formula  symmetry  system  functional  remark  result
gaseous Ir(MeCp)(CO)  -  name: carbonyl(methylcyclopentadienyl)iridium  G0W0@ωB97X-D3(BJ)//ωB97X-D3(BJ)  not checked against measurements; a ground state's spin is unsure  binding energy of occupied level 13 (counted from the highest, with levels of like energy grouped) 13.3 eV; binding energy of occupied level 14 (counted from the highest, with levels of like energy grouped) 13.6 eV; binding energy of occupied level 15 (counted from the highest, with levels of like energy grouped) 14.1 eV; binding energy of occupied level 16 (counted from the highest, with levels of like energy grouped) 14.3 eV; binding energy of occupied level 17 (counted from the highest, with levels of like energy grouped) 14.9 eV; binding energy of occupied level 18 (counted from the highest, with levels of like energy grouped) 14.9 eV
monoclinic HfO2  P2_1/c, monoclinic  Ag(i) defect, charge 0, spin 1/2, about C1 symmetry, nucleus: Ag with 3 O at 2.13 to 2.32 Å and 4 Hf at 2.57 to 2.83 Å, part of the defect and with the most spin  PBEsol on HSE06 geometries  transition-metal guests' couplings missed their lab check; this charge is never the stable one  axial ¹⁰⁷Ag hyperfine coupling b (A∥ = a + 2b) -8.32 MHz
Si3N4 on the polar faces of Al0.25Ga0.75N  -  N atom (bonded to 2 Si at 1.72 to 1.76 Å and 1 Ga at 1.97 Å; 0.0 Å from the defect's centre; 1.3 Å into the amorphous Si3N4 from the interface at the metal face (0001) of Al0.25Ga0.75N) at an N dangling bond (backed by two Si and one Ga) (charge +1; 1.3 Å into the amorphous Si3N4 from the interface at the metal face (0001) of Al0.25Ga0.75N) in a stack  PBEsol ΔSCF on HSE06 geometries  atoms' shifts narrowly missed their lab check; one small model of the interface; includes a wider rearrangement of the stack; includes this model's interface dipole  core-level N 1s binding-energy shift (relative to the mean line inside the Al0.25Ga0.75N without the defect) 0.31 eV; initial-state part of the N 1s shift (relative to the mean line inside the Al0.25Ga0.75N without the defect) 0.06 eV; final-state (screening) part of the N 1s shift (relative to the mean line inside the Al0.25Ga0.75N without the defect) 0.25 eV
In-Ga-Zn oxide (amorphous, 1:3:6 metal atomic ratio)  -  O atom (neighbours Ga at 1.83 Å (which has 4 O), Ga at 1.89 Å (4 O), In at 2.25 Å (6 O)), defect-free, melt-quenched sample 5  HSE06 ΔSCF on r2SCAN geometries  not checked against measurements; a learned potential made the glass  core-level O 1s binding-energy shift (relative to its element's mean in the defect-free film) 0.38 eV
1L-PtSe2 on polar 1L-Al2Se3 (α-In2Se3 type)  -  1×1-on-1×1 interface, polar layer strained to the common lattice, its dipole oriented away from the PtSe2 adjoining its hexacoordinate side  HSE06-D3(BJ) on r2SCAN+rVV10 geometries  not checked against measurements  electrostatic potential step (vacuum above minus below) -2.147 V
In-Ga-Zn oxide (amorphous, 1:2:1 metal atomic ratio)  -  Zn atom (bonded to 4 O; to 5 O without the defect; 3.49 Å from the defect) at an O vacancy (charge 0; the missing O was bonded to 1 In, 1 Ga and 1 Zn; nearest metals In at 1.3 Å, Ga at 1.7 Å, Zn at 3.2 Å, In at 3.4 Å and Zn at 3.5 Å)  LAK on r2SCAN geometries  such values missed their lab check; a learned potential made the glass; includes a lasting rearrangement of the glass  quadrupole coupling C_Q of ⁶⁷Zn 13.6 MHz
Sr4Ti3O10:Pb (Ruddlesden-Popper structure, 2 Pb in place of Sr per 2 f.u.)  -  lowest-energy arrangement found, stress-free, in P-1, axes from the undistorted RP structure with a ≤ b  r2SCAN+rVV10  this method missed its lab check; functionals disagree on whether it's polar  soft-mode frequency along a 87 cm-1; soft-mode frequency along b 38 cm-1; soft-mode frequency along c 70 cm-1; soft-mode share of the ionic permittivity along a 0.52; soft-mode share of the ionic permittivity along b 0.82; soft-mode share of the ionic permittivity along c 0.29
clean Rh(111) surface  -  band of the antisymmetric Mo-O stretch of O bonded to Mo and Rh (one mode per cell) at the reacting site before the step MoO2Cl* → MoO2* + Cl* (earlier: MoO2Cl2 dissociates at its bond to Cl), 1.0 nm² supercell  rev-vdW-DF2  -  mean length of the stretching bonds 1.771 Å
In-Ga-Zn oxide (amorphous, 5:1:6 metal atomic ratio)  -  O atom (neighbours Zn at 2.01 Å (which has 4 O), In at 2.09 Å (4 O), In at 2.24 Å (5 O), In at 2.30 Å (6 O); 2.6 Å from the defect) at an O vacancy holding one H (charge +1; as H on metal; the missing O was bonded to 3 In and 1 Zn; nearest metals Zn at 2.0 Å, In at 2.3 Å, In at 2.4 Å, In at 2.8 Å and In at 2.8 Å)  r2SCAN ΔSCF  not checked against measurements; a learned potential made the glass; without the cell's charged background, about 0.2 eV higher per unit of positive charge  core-level O 1s binding-energy shift (relative to its element's mean in the defect-free film) 0.53 eV
amorphous gallium zinc oxide with an atomic Ga:Zn ratio of 1:2  -  O atom (bonded to 3 Ga at 1.81 to 2.03 Å), defect-free, melt-quenched sample 5  r²SCAN  such values missed their lab check; a learned potential made the glass; the sign means little, as η is near 1  quadrupole coupling C_Q of ¹⁷O 4.06 MHz; field-gradient asymmetry η 0.99
rhombohedral Sb2Te3  R-3m, rhombohedral  Ar(i) defect  HSE  -  distance from the Ar atom to its nearest neighbour, Te (charge 0) 3.16 Å
H interstitial near the amorphous Al2O3/amorphous SiO2 interface  -  within amorphous SiO2, 4.3 Å off interface 2, attached to 1 O in charge state q = +1, to 1 Si in charge state q = -1  HSE  one site in one model; its depth differs with its charge; this method missed its lab check  transition level above valence band of amorphous Al2O3 (+1/-1) 4.10 eV; transition level below conduction band of amorphous Al2O3 (+1/-1) 1.34 eV; transition level above valence band of amorphous SiO2 (+1/-1) 4.59 eV; transition level below conduction band of amorphous SiO2 (+1/-1) 2.88 eV